Crystal  Space group  Method  Formation energy from the elements [eV atom⁻¹]
monoclinic CaLaTiMoO6  Pc, No. 7  r²SCAN  -3.13
tetragonal CaMn2Ge2  I4/mmm, No. 139  r²SCAN  -0.52